{"compound": "oxygen-doped cubic BN (space group F-43m), 3.12% N-site substitution, 2.7×10²¹ cm⁻³", "system": "neutral dopants in a periodic supercell, undoped r2SCAN lattice parameters, without SOC", "method": "r2SCAN meta-GGA", "remark": "not checked against measurements; the mass is rough, as the band is strongly mixed", "folding-corrected band slope dE/dk at the Fermi surface relative to the undoped band's": 0.95}
{"compound": "gaseous LaCp2(SiH3)", "system": "name: bis(cyclopentadienyl)(silyl)lanthanum", "method": "binary-encounter-Bethe (BEB) theory on G0W0 levels//ωB97X-D3(BJ)", "remark": "not checked against measurements", "σ_ion (total, electron impact, 50 eV) [Å²]": 35.2, "σ_ion (total, electron impact, 70 eV) [Å²]": 36.1, "σ_ion (total, electron impact, 100 eV) [Å²]": 34.2, "σ_ion (total, electron impact, 200 eV) [Å²]": 26.2, "σ_ion (total, electron impact, 500 eV) [Å²]": 15.0, "σ_ion (total, electron impact, 1000 eV) [Å²]": 8.97}
{"compound": "amorphous SiO2 with 4.1 OH per nm²", "system": "band of the symmetric Si-C stretch of CH3 bonded to Si (mixed with the motion of the slab's own bonds; one mode per cell) at the reacting site after the step O-H* + SiMe3(OEt) → O-SiMe2(OEt)* + CH4, 1.5 nm² cell", "method": "r2SCAN+rVV10", "remark": "not checked against measurements; one small patch, and a learned potential made the glass; the product may have lower forms; less sure, as it couples to atoms that were held", "per-cell infrared absorption intensity for light polarized normal to the surface [km/mol]": 0.1}
{"compound": "Ru(C5H5)2 adsorbed on the clean Ta(110) surface", "system": "adsorbed without dissociation, 0.81/nm²", "method": "r2SCAN+rVV10", "remark": "partly dissociated, with a bond stretched by over 18%", "work function shift upon adsorption [eV]": -1.24}
{"compound": "non-crystalline Ga-Zn oxide of metal composition Ga:Zn = 2:1", "system": "Zn atom (bonded to 4 O at 1.92 to 2.09 Å), defect-free quenched configuration #3", "method": "HSE06 on r2SCAN geometries", "remark": "such values missed their lab check; a learned potential made the glass", "zinc-67 quadrupolar coupling C_Q [MHz]": -15.7}
{"compound": "Ge-I", "system": "substitutional Au impurity, at the measured lattice, charge -2, spin 1/2, about Cs symmetry, nucleus: Ge with 4 Ge at 2.45 to 2.46 Å, 4.05 Å from the atom with the most spin, mean of 2 alike", "method": "PBEsol on HSE06 geometries", "remark": "not a gapped ground state in this method; sensitive to the k-mesh", "spin density integrated over the atom's Voronoi cell [electrons]": 0.024}
{"compound": "unpassivated hexagonal La2O3(0001)", "system": "etch step *LaBr2 + HBr(g) → *LaBr2-Br + H (on 1 O), where Br is shared with La (HBr splitting its H-Br bond; once the site has reacted with 2 HBr), 1.20 nm² slab model", "method": "HSE06-D3(BJ)//r2SCAN+rVV10", "calculated pre-reaction bandgap of the thin slab with surface states [eV]": 5.03, "HOMO level of the slab before the etch step (E_vac = 0) [eV]": -7.08, "LUMO level of the slab before the etch step (E_vac = 0) [eV]": -2.05, "calculated band gap of the thin slab with adsorbed products, including surface states [eV]": 5.06}
{"compound": "hydroxylated anatase TiO2(001) surface (4.7 terminal OH/nm²)", "system": "N atom (bonded to C and N, and to Ti of the surface) of intact adsorbed 1,2,4-triazole, adsorbed at an areal density of 0.78/nm²", "method": "r2SCAN+rVV10", "remark": "the real surface's full reconstruction is left out", "nitrogen–carbon bond length [Å]": 1.33, "N–N bond length [Å]": 1.35, "length of the N-Ti bond to the substrate [Å]": 2.22, "vertical offset Δz from the highest non-H atom of the pre-adsorption surface [Å]": 0.6}